TPSS run on Mg₂GeSi₂O₈ (C2/m, no. 12), neutral Mg vacancy defect (v_Mg), 26-atom cell, chemical potentials of the pure elements (remark: doubtful: it includes the strain energy of another functional's geometry) finished: formation energy = 8.69 eV
DFT (PBEsol) run on TiIrGe (Pnma, no. 62), neutral Ge vacancy defect (v_Ge), 24-atom cell, chemical potentials of the pure elements finished: formation energy = 2.60 eV